{"formula": "Sn substituting for Si at the ScSi(010)/Si(001) interface", "case": "1.69 x 10^14 cm^-2", "xc": "r2SCAN", "remark": "an idealized interface; this method failed its lab check", "E_seg (from bulk Si) [eV]": -0.04, "segregation energy from bulk ScSi [eV]": -0.18, "impurity energy in bulk ScSi relative to bulk silicon [eV]": 0.13}
{"formula": "Ir(001) on V2C(110) (ζ-Fe2N structure)", "xc": "r2SCAN+rVV10", "interface distance d_int [angstrom]": 1.71}
{"formula": "monoclinic HZO(001) [ferroelectric hafnia (100)] on a ferroelectric orthorhombic zirconia(100) substrate", "xc": "r2SCAN+rVV10 with HSE06 band edges", "band offset VBM(film) − VBM(substrate) [eV]": -0.03, "band offset CBM(film) − CBM(substrate) [eV]": 0.19}
{"formula": "Cmc21 BaZnF4(010) on Fd-3m MgAl2O4(110)", "xc": "r2SCAN+rVV10", "W_sep [J m⁻²]": 0.98, "shortest distance across the interface [angstrom]": 1.82, "potential step due to the interface dipole [eV]": -0.83}
{"formula": "cubic lead sulfide (111) covered by trigonal platinum diselenide (0001)", "xc": "r2SCAN+rVV10", "shortest distance across the interface [angstrom]": 3.26, "potential step due to the interface dipole [eV]": 0.92}
{"formula": "tetragonal InGaSb2(100) [zincblende (110)] covered by bcc niobium(110)", "xc": "r2SCAN+rVV10", "shortest distance across the interface [angstrom]": 2.70, "potential step due to the interface dipole [eV]": 0.61}
{"formula": "F-43m CdTe(110) on P-4m2 InGaSb2(100) [zincblende (110)]", "xc": "r2SCAN+rVV10", "W_sep [J m⁻²]": 0.94, "minimum film–substrate interatomic distance [angstrom]": 2.77, "interface dipole barrier [eV]": 0.08}
{"formula": "amorphous TaYO4 on a gallium nitride substrate", "xc": "r2SCAN", "remark": "a learned potential made the glass", "gate insulator density ρ_ins [g/cm3]": 6.546, "high-frequency dielectric constant of the insulator": 3.909}
{"formula": "film of crystalline OsZn on amorphous alumina", "xc": "r2SCAN", "remark": "a learned potential made the glass; this method failed its lab check", "gate electrode EWF [eV]": 4.652}
{"formula": "film of Al3In on amorphous hafnium silicate", "xc": "r2SCAN with HSE06 band edges", "remark": "a learned potential made the glass; doubtful", "p-type Schottky barrier height [eV]": 4.861}
{"formula": "rhombohedral aluminum fluoride (11-20) on an orthorhombic antiperovskite Sr3SiO(100) substrate", "xc": "r2SCAN+rVV10 with HSE06 band edges", "band offset VBM(film) − VBM(substrate) [eV]": -8.22, "band offset CBM(film) − CBM(substrate) [eV]": 1.84}
{"formula": "rhombohedral GST124(0001) covered by hcp osmium(0001)", "xc": "r2SCAN+rVV10", "remark": "this method failed a lab check: work of separation", "W_sep [J m⁻²]": 1.74}